## Mg2NiGa8 [P4/mmm]
r2SCAN results
electronic density of states near the Fermi level (within about 0.4 eV): 0.335 states/eV per atom

## (100)-oriented Ca2Rh2Sb surface [C2/c], film 14.4 angstroms in thickness
HSE06 results
vacuum work function: 3.23 eV

## A15 Nb3Si [Pm-3n], Cd replacing Si, sublattice concentration 1/8
r2SCAN+D3(BJ)-ATM results
substitution energy: 2.44 eV

## Ta4Pt5Zn [P4/mmm], (101) surface, 5.6 Å film
HSE06 results
remark: doubtful: it includes the strain energy of another functional's geometry
γ_surf: 2.55 J/m2

## LaPdAs [P63/mmc]
r2SCAN results
electronic density of states near the Fermi level (within about 0.2 eV): 0.298 states/eV per atom

## Ta2WMoS8 [P3m1], Cl replacing S (site 6 of 8), sublattice concentration 1/32
r2SCAN+D3(BJ) results
remark: doubtful: the cells may differ in a second way, such as a distortion that only some of them made, so their differences needn't come from the stated change
electronic density of states near the Fermi level (within about 0.4 eV): 0.349 states/eV per atom

## (100)-oriented Mn3Fe4 surface [I4mm], film 3.7 angstroms in thickness
r2SCAN results
electronic density of states near the Fermi level (within about 0.2 eV): 0.713 states/eV per atom
spin polarisation of the electronic states near the Fermi level: -38.52 %
largest single-site spin moment (m_max): 3.771 Bohr magnetons

## (010)-oriented WNiAl surface [Cmmm], film 14.7 angstroms in thickness
HISS+SOC results
electronic density of states near the Fermi level (within about 0.2 eV): 0.532 states/eV per atom

## Fe2Co3Ni2, (100) film, about 8 Å thick (on the ordered crystal's own axes), with Ru for the outermost Fe
N12 results
vacuum work function: 4.06 eV

## Hf2TaAlC3 [R3m], neutral C antisite on the Al site, 28-atom supercell, elemental reference states
PBEsol results
ΔEf: 3.27 eV

## Ga4AlPSb4 [R3m], Si replacing Ga (site 3 of 4), sublattice concentration 1/12
PBEsol results
remark: doubtful: it relaxed to a cell whose proportions differ from the given one's by over 8%
substitution energy: 1.15 eV

## (10-10)-oriented CoNi3 surface [R-3m], film 4.9 angstroms in thickness
r2SCAN results
vacuum work function: 4.59 eV

## ZrPd2Si2 [Cmc21], (010) surface, 22.4 Å film
rev-vdW-DF2 results
calculated band-gap energy: 0.00 eV

## (11-20)-oriented Ti4SnC2P surface [P-6m2], film 4.7 angstroms in thickness
r2SCAN+D3(BJ)-ATM results
γ_surf: 2.53 J/m2

## MgCuZn2Se4 [I-42m], (100) surface, 8.4 Å film
r2SCAN+D3(BJ) results
electronic density of states near the Fermi level (within about 0.2 eV): 0.216 states/eV per atom

## (110)-oriented HfTiTaPd surface [P4mm], film 9.1 angstroms in thickness
mBEEF results
electronic density of states near the Fermi level (within about 0.2 eV): 1.077 states/eV per atom

## Bi2Te2S [C2/m]
rev-vdW-DF2 results
B0: 32 GPa

## In3Ga5Al2P6As4 [C2]
r2SCAN results
CBM effective mass: 0.12 m₀

## MgTaRh2 [P4/mmm], W replacing Ta, sublattice concentration 1/8
AM05 results
remark: doubtful: it includes the strain energy of another functional's geometry
substitution energy: 0.51 eV

## Ni5Sn [R32], Zn replacing Ni (next to 9 Ni and 3 Sn), sublattice concentration 1/20
r2SCAN results
electronic density of states near the Fermi level (within about 0.4 eV): 1.039 states/eV per atom
spin polarisation of the electronic states near the Fermi level: -40.04 %
M_tot per cell: 5.309 Bohr magnetons
largest single-site spin moment (m_max): 0.485 Bohr magnetons

## Hf3TiIn [Cmcm], Ta substituting for Hf (site 2 of 3), 3.33% Ta
HSE06 results
electronic density of states near the Fermi level (within about 0.4 eV): 0.684 states/eV per atom

## NbAsSe5, Ta replacing Nb in a sheet, sublattice concentration 1/4
PBEsol results
remark: doubtful: the k-mesh, or the interpolation on it, may be too coarse
vacuum work function: 4.76 eV

## TiAu2Al, thin film exposing the (110) face, ~9 Å thick, outermost Al replaced by Ga
PBEsol results
electronic density of states near the Fermi level (within about 0.2 eV): 0.674 states/eV per atom
spin polarisation of the electronic states near the Fermi level: 19.65 %
largest single-site spin moment (m_max): 0.749 Bohr magnetons

## (11-20)-oriented Ti2Cr2CN3 surface [R-3m], film 7.4 angstroms in thickness
r2SCAN results
net magnetic moment μ: 0.49 μB/atom

## (001)-oriented MgCo4Sn6 surface [I-42m], film 4.7 angstroms in thickness
r2SCAN results
average nearest-neighbour interatomic distance: 2.594 Å
film thickness t from the outermost nuclear positions: 4.112 Å
separation of the closest pair of atoms: 2.463 Å

## (100)-oriented Co4Ni3 surface [Immm], film 3.6 angstroms in thickness
vdW-DF2 results
remark: doubtful: it includes the strain energy of another functional's geometry
γ_surf: 1.78 J/m2

## Pt2AuCu [R-3m], (11-20) surface, 12.4 Å film
PBEsol results
remark: doubtful
electronic density of states near the Fermi level (within about 0.2 eV): 0.748 states/eV per atom

## BaYPt2 [P4/mmm]
PBEsol+SOC results
electronic density of states near the Fermi level (within about 0.2 eV): 0.485 states/eV per atom
average vF: 5.352 10⁵ m/s

## ZrNi4P2 [P42/mnm]
HSE06 results
remark: doubtful: the average over energy may be far from the value at the Fermi level itself, and can even change the other way
electronic density of states near the Fermi level (within about 0.4 eV): 0.486 states/eV per atom

## TlO3Cl [R3m], neutral Cl-on-Tl antisite, 35-atom cell
r2SCAN results
average outward displacement of the defect's nearest neighbors: 0.363 Å
greatest distance moved by any host atom: 0.504 Å

## (100)-oriented Cu3SbTe4 surface [I-42m], film 12.1 angstroms in thickness
LDA results
remark: doubtful: it includes the strain energy of another functional's geometry
γ_surf: 0.58 J/m2

## ScPdGa, (001) film, about 8 Å thick
HSE06 results
electronic density of states near the Fermi level (within about 0.2 eV): 0.525 states/eV per atom